Simulation summary

crystal & case & method & remark & result \\
\hline
amorphous InGaZnO$_4$ with a low mass density of 5.24 g cm⁻³ & O atom (of a hydroxyl; neighbours Ga at 1.94 Å (which has 5 O), In at 2.31 Å (6 O); H at 0.968 Å; 0.97 Å from the defect) at interstitial H (charge +1; as a hydroxyl; nearest metals Ga at 2.4 Å, Ga at 2.6 Å, In at 2.8 Å, In at 3.1 Å and Zn at 3.3 Å) & HSE06 on r2SCAN geometries & such values missed their lab check; a learned potential made the glass; includes a lasting rearrangement of the glass & C_Q(¹⁷O) -6.77 MHz; electric field gradient asymmetry parameter 0.87 \\
In-Ga-Zn oxide (amorphous, 1:4:1 metal atomic ratio) & O atom (bonded to 2 In and 2 Ga; 2.75 Å from the defect) at an O vacancy (charge 0; the missing O was bonded to 1 In and 3 Ga; nearest metals Ga at 1.5 Å, Ga at 2.0 Å, Ga at 2.4 Å, In at 2.5 Å and Ga at 3.2 Å) & HSE06 on r2SCAN geometries & such values missed their lab check; a learned potential made the glass; the sign means little, as η is near 1 & C_Q(¹⁷O) -3.43 MHz \\
In-Ga-Zn oxide (amorphous, 2:3:1 metal atomic ratio) & O atom (bonded to 2 In and 1 Ga; 3.28 Å from the defect) at an O vacancy (charge +2; the missing O was bonded to 2 In and 2 Ga; nearest metals Ga at 2.4 Å, In at 2.5 Å, Ga at 2.6 Å, In at 2.9 Å and In at 3.6 Å) & LAK on r2SCAN geometries & such values missed their lab check; a learned potential made the glass & C_Q(¹⁷O) 5.02 MHz \\
amorphous In-Ga-Zn oxide (In:Ga:Zn = 2:1:3) & O atom (bonded to 2 In and 2 Zn; 3.07 Å from the defect) at interstitial H (charge +1; as a hydroxyl; nearest metals Ga at 2.2 Å, Zn at 2.4 Å, Zn at 2.6 Å, Ga at 2.9 Å and In at 2.9 Å) & HSE06 on r2SCAN geometries & such values missed their lab check; a learned potential made the glass; the sign means little, as η is near 1 & C_Q(¹⁷O) -2.54 MHz \\
non-crystalline Ga$_2$O$_3$ & O atom (neighbours Ga at 1.83 Å (which has 5 O), Ga at 1.92 Å (5 O), Ga at 1.93 Å (5 O); 2.35 Å from the defect) at interstitial H (charge -1; as H on metal; nearest metals Ga at 1.6 Å, Ga at 2.0 Å, Ga at 2.7 Å, Ga at 2.9 Å and Ga at 2.9 Å) & HSE06 on r2SCAN geometries & such values missed their lab check; a learned potential made the glass; usually not the lowest form at this charge & C_Q(¹⁷O) 5.50 MHz; electric field gradient asymmetry parameter 0.17 \\
amorphous indium gallium oxide with an atomic In:Ga ratio of 1:5 & O atom (bonded to 3 Ga; 2.87 Å from the defect) at interstitial H (charge -1; as H on metal; nearest metals Ga at 1.6 Å, Ga at 2.3 Å, Ga at 2.4 Å, Ga at 2.8 Å and Ga at 3.0 Å) & HSE06 on r2SCAN geometries & such values missed their lab check; a learned potential made the glass; usually not the lowest form at this charge & C_Q(¹⁷O) 5.27 MHz \\
amorphous indium zinc oxide with an atomic In:Zn ratio of 5:1 & O atom (bonded to 3 In and 1 Zn; 2.85 Å from the defect) at interstitial H (charge -1; as a hydroxyl; nearest metals In at 2.4 Å, Zn at 2.5 Å, In at 2.7 Å, In at 2.9 Å and In at 2.9 Å) & DFT-r2SCAN & such values missed their lab check; a learned potential made the glass; it may ionize in a larger cell; metals trap two of the electrons, and in HSE06 such forms are almost never as stable as charge +1 & C_Q(¹⁷O) 2.76 MHz; electric field gradient asymmetry parameter 0.63 \\
amorphous In-Ga-Zn oxide (In:Ga:Zn = 1:2:1) & O atom (bonded to 3 Ga and 1 Zn; 3.45 Å from the defect) at an O vacancy with one H 2.4 Å away (charge -1; as H on metal; the missing O was bonded to 3 Ga; the metals nearest to the vacant site are Ga at 1.4 Å, Zn at 2.0 Å, Ga at 2.3 Å, Zn at 3.0 Å and Ga at 3.2 Å) & HSE06 on r2SCAN geometries & such values missed their lab check; a learned potential made the glass; metals trap two of the electrons, and in HSE06 such forms are almost never as stable as charge +1; the sign means little, as η is near 1 & C_Q(¹⁷O) -2.28 MHz \\
amorphous indium zinc oxide with an atomic In:Zn ratio of 2:1 & O atom (bonded to 3 In and 1 Zn; to 2 In and 1 Zn without the defect; 2.60 Å from the defect) at an O vacancy holding one H (charge +1; as H on metal; the missing O was bonded to 3 In and 1 Zn; nearest metals Zn at 2.0 Å, In at 2.1 Å, In at 2.2 Å, In at 2.8 Å and In at 3.5 Å) & LAK on r2SCAN geometries & such values missed their lab check; a learned potential made the glass & C_Q(¹⁷O) 3.03 MHz \\
In-Ga-Zn oxide (amorphous, 4:2:3 metal atomic ratio) & O atom (bonded to 2 Ga and 1 Zn; 2.67 Å from the defect) at an O vacancy with one H 2.8 Å away (charge -1; as H on metal; the missing O was bonded to 3 In; the metals nearest to the vacant site are In at 1.9 Å, In at 2.0 Å, In at 2.5 Å, In at 3.1 Å and In at 3.2 Å) & DFT-r2SCAN & such values missed their lab check; a learned potential made the glass; metals trap two of the electrons, and in HSE06 such forms are almost never as stable as charge +1 & C_Q(¹⁷O) 5.55 MHz; electric field gradient asymmetry parameter 0.84 \\
amorphous indium zinc oxide with an atomic In:Zn ratio of 1:1 & O atom (bonded to 1 In and 3 Zn; 2.57 Å from the defect) at an O vacancy with one H 2.3 Å away (charge -1; as H on metal; the missing O was bonded to 1 In and 3 Zn; the metals nearest to the vacant site are In at 1.5 Å, Zn at 1.7 Å, Zn at 1.9 Å, Zn at 2.4 Å and Zn at 3.4 Å) & LAK on r2SCAN geometries & such values missed their lab check; a learned potential made the glass; it may ionize in a larger cell; metals trap two of the electrons, and in HSE06 such forms are almost never as stable as charge +1 & C_Q(¹⁷O) -3.69 MHz \\
amorphous gallium zinc oxide with an atomic Ga:Zn ratio of 1:1 & O atom (bonded to 1 Ga and 2 Zn; 3.05 Å from the defect) at an O vacancy with one H 4.0 Å away (charge -1; as H on metal; the missing O was bonded to 2 Ga and 2 Zn; the metals nearest to the vacant site are Ga at 1.3 Å, Zn at 1.8 Å, Zn at 2.1 Å, Zn at 3.2 Å and Zn at 3.4 Å) & LAK on r2SCAN geometries & such values missed their lab check; a learned potential made the glass; metals trap two of the electrons & C_Q(¹⁷O) 4.34 MHz \\
amorphous In-Ga oxide (In:Ga = 3:1) & O atom (of a hydroxyl; neighbours Ga at 2.05 Å (which has 6 O), In at 2.15 Å (6 O); H at 0.973 Å; 0.97 Å from the defect) at interstitial H (charge +1; as a hydroxyl; nearest metals Ga at 2.2 Å, In at 2.6 Å, In at 3.0 Å, Ga at 3.1 Å and In at 3.2 Å) & HSE06 on r2SCAN geometries & such values missed their lab check; a learned potential made the glass; the sign means little, as η is near 1 & C_Q(¹⁷O) 6.09 MHz; electric field gradient asymmetry parameter 0.88 \\
In-Ga-Zn oxide (amorphous, 2:1:2 metal atomic ratio) & O atom (neighbours In at 2.02 Å (which has 5 O), In at 2.16 Å (5 O), In at 2.24 Å (4 O); 3.88 Å from the defect) at an O vacancy holding one H (charge -1; as H on metal; the missing O was bonded to 3 In and 1 Ga; nearest metals Ga at 1.8 Å, In at 2.2 Å, In at 2.4 Å, In at 2.5 Å and Ga at 3.4 Å) & LAK on r2SCAN geometries & such values missed their lab check; a learned potential made the glass; it may ionize in a larger cell; metals trap two of the electrons, and in HSE06 such forms are almost never as stable as charge +1 & C_Q(¹⁷O) -2.51 MHz; electric field gradient asymmetry parameter 0.72 \\
amorphous indium gallium oxide with an atomic In:Ga ratio of 1:2 & O atom (bonded to 3 In and 1 Ga at 1.88 to 2.43 Å), defect-free, quenched sample 4 & DFT-r2SCAN & such values missed their lab check; a learned potential made the glass & C_Q(¹⁷O) -2.98 MHz; electric field gradient asymmetry parameter 0.68 \\
amorphous indium zinc oxide with an atomic In:Zn ratio of 1:2 & O atom (bonded to 2 In and 2 Zn at 1.92 to 2.33 Å), defect-free, quenched sample 5 & DFT-r2SCAN & such values missed their lab check; a learned potential made the glass & C_Q(¹⁷O) -2.70 MHz; electric field gradient asymmetry parameter 0.75 \\
amorphous indium zinc oxide with an atomic In:Zn ratio of 1:3 & O atom (bonded to 2 In and 2 Zn; 1.75 Å from the defect) at interstitial H (charge -1; as a hydroxyl; nearest metals Zn at 2.5 Å, In at 2.5 Å, Zn at 2.6 Å, In at 2.7 Å and Zn at 2.7 Å) & DFT-r2SCAN & such values missed their lab check; a learned potential made the glass; it may ionize in a larger cell; metals trap two of the electrons, and in HSE06 such forms are almost never as stable as charge +1 & C_Q(¹⁷O) 2.33 MHz; electric field gradient asymmetry parameter 0.26 \\
amorphous In-Ga-Zn oxide (In:Ga:Zn = 5:1:3) & O atom (bonded to 1 In, 1 Ga and 2 Zn; 3.01 Å from the defect) at interstitial H (charge -1; as a hydroxyl; nearest metals Zn at 2.4 Å, Zn at 2.5 Å, In at 2.7 Å, In at 3.0 Å and Zn at 3.1 Å) & HSE06 on r2SCAN geometries & such values missed their lab check; a learned potential made the glass; it may ionize in a larger cell; metals trap two of the electrons, and in HSE06 such forms are almost never as stable as charge +1 & C_Q(¹⁷O) 3.18 MHz \\
In-Ga-Zn oxide (amorphous, 1:1:2 metal atomic ratio) & O atom (bonded to 2 In and 2 Zn; 2.86 Å from the defect) at an O vacancy (charge 0; the missing O was bonded to 2 In, 1 Ga and 1 Zn; nearest metals Ga at 1.6 Å, In at 1.9 Å, Zn at 2.3 Å, In at 2.7 Å and Ga at 3.0 Å) & HSE06 on r2SCAN geometries & such values missed their lab check; a learned potential made the glass; includes a lasting rearrangement of the glass & C_Q(¹⁷O) 1.97 MHz \\
In-Ga-Zn oxide (amorphous, 3:1:2 metal atomic ratio) & O atom (bonded to 1 In and 3 Zn; 2.72 Å from the defect) at an O vacancy with one H 2.8 Å away (charge -1; as H on metal; the missing O was bonded to 1 In, 1 Ga and 2 Zn; the metals nearest to the vacant site are Ga at 1.5 Å, In at 1.8 Å, Zn at 2.7 Å, Zn at 2.9 Å and Zn at 3.0 Å) & HSE06 on r2SCAN geometries & such values missed their lab check; a learned potential made the glass; it may ionize in a larger cell; metals trap two of the electrons, and in HSE06 such forms are almost never as stable as charge +1 & C_Q(¹⁷O) 3.38 MHz \\
amorphous indium gallium oxide with an atomic In:Ga ratio of 2:1 & O atom (bonded to 1 In and 2 Ga at 1.83 to 2.17 Å), defect-free, quenched sample 8 & HSE06 on r2SCAN geometries & such values missed their lab check; a learned potential made the glass & C_Q(¹⁷O) 6.45 MHz \\
amorphous gallium zinc oxide with an atomic Ga:Zn ratio of 5:1 & O atom (bonded to 2 Ga and 1 Zn at 1.83 to 1.88 Å), defect-free, quenched sample 8 & DFT-r2SCAN & such values missed their lab check; a learned potential made the glass & C_Q(¹⁷O) 4.77 MHz; electric field gradient asymmetry parameter 0.29 \\
In-Ga-Zn oxide (amorphous, 5:1:6 metal atomic ratio) & O atom (bonded to 1 In and 3 Zn at 1.96 to 2.14 Å), defect-free, quenched sample 7 & DFT-r2SCAN & such values missed their lab check; a learned potential made the glass & C_Q(¹⁷O) 2.65 MHz; electric field gradient asymmetry parameter 0.48 \\
amorphous gallium zinc oxide with an atomic Ga:Zn ratio of 1:5 & O atom (bonded to 4 Zn at 1.98 to 2.04 Å), defect-free, quenched sample 4 & DFT-r2SCAN & such values missed their lab check; a learned potential made the glass & C_Q(¹⁷O) -1.52 MHz; electric field gradient asymmetry parameter 0.68 \\
In-Ga-Zn oxide (amorphous, 3:2:1 metal atomic ratio) & O atom (bonded to 3 In and 1 Ga at 1.87 to 2.37 Å), defect-free, quenched sample 6 & HSE06 on r2SCAN geometries & such values missed their lab check; a learned potential made the glass & C_Q(¹⁷O) 3.15 MHz \\
In-Ga-Zn oxide (amorphous, 10:1:1 metal atomic ratio) & O atom (bonded to 2 In and 1 Ga; 3.11 Å from the defect) at an O vacancy holding one H (charge +1; as H on metal; the missing O was bonded to 3 In and 1 Ga; nearest metals Ga at 1.8 Å, In at 2.2 Å, In at 2.5 Å, In at 2.8 Å and In at 3.6 Å) & HSE06 on r2SCAN geometries & such values missed their lab check; a learned potential made the glass; the structure isn't a minimum in HSE06 & C_Q(¹⁷O) 5.09 MHz \\
amorphous In2O3 & O atom (bonded to 3 In at 2.10 to 2.12 Å), defect-free, quenched sample 7 & HSE06 on r2SCAN geometries & such values missed their lab check; a learned potential made the glass & C_Q(¹⁷O) 5.20 MHz \\
amorphous gallium zinc oxide with an atomic Ga:Zn ratio of 2:1 & O atom (bonded to 3 Ga at 1.86 to 1.90 Å), defect-free, quenched sample 8 & DFT-r2SCAN & such values missed their lab check; a learned potential made the glass & C_Q(¹⁷O) 5.35 MHz; electric field gradient asymmetry parameter 0.23 \\
amorphous indium gallium oxide with an atomic In:Ga ratio of 1:1 & O atom (bonded to 1 In and 2 Ga; 2.83 Å from the defect) at an O vacancy (charge +2; the missing O was bonded to 1 In and 2 Ga; nearest metals In at 2.4 Å, Ga at 2.9 Å, In at 3.3 Å, Ga at 3.4 Å and Ga at 3.5 Å) & DFT-r2SCAN & such values missed their lab check; a learned potential made the glass; includes a lasting rearrangement of the glass & C_Q(¹⁷O) 6.25 MHz; electric field gradient asymmetry parameter 0.32 \\
In-Ga-Zn oxide (amorphous, 1:1:4 metal atomic ratio) & O atom (bonded to 1 In and 2 Zn; to 2 In and 2 Zn without the defect; 1.54 Å from the defect) at interstitial H (charge -1; as a hydroxyl; nearest metals Zn at 2.3 Å, Zn at 2.5 Å, Zn at 2.5 Å, Zn at 2.6 Å and Zn at 2.9 Å) & DFT-r2SCAN & such values missed their lab check; a learned potential made the glass; metals trap two of the electrons, and in HSE06 such forms are almost never as stable as charge +1; includes a lasting rearrangement of the glass & C_Q(¹⁷O) 2.42 MHz; electric field gradient asymmetry parameter 0.38 \\
In-Ga-Zn oxide (amorphous, 4:1:1 metal atomic ratio) & O atom (of a hydroxyl; neighbours Zn at 2.07 Å (which has 5 O), In at 2.25 Å (6 O), In at 2.31 Å (6 O); H at 0.969 Å; 0.97 Å from the defect) at interstitial H (charge -1; as a hydroxyl; nearest metals Zn at 2.4 Å, In at 2.5 Å, Zn at 2.7 Å, In at 2.8 Å and In at 3.0 Å) & DFT-r2SCAN & such values missed their lab check; a learned potential made the glass; it may ionize in a larger cell; metals trap two of the electrons, and in HSE06 such forms are almost never as stable as charge +1 & C_Q(¹⁷O) -6.69 MHz; electric field gradient asymmetry parameter 0.22 \\
amorphous indium zinc oxide with an atomic In:Zn ratio of 1:5 & O atom (bonded to 1 In and 3 Zn; 2.85 Å from the defect) at an O vacancy holding two H (charge 0; as two H on metals; the missing O was bonded to 2 In and 2 Zn; nearest metals Zn at 2.1 Å, Zn at 2.1 Å, In at 2.2 Å, In at 2.8 Å and Zn at 3.2 Å) & HSE06 on r2SCAN geometries & such values missed their lab check; a learned potential made the glass & C_Q(¹⁷O) -2.22 MHz \\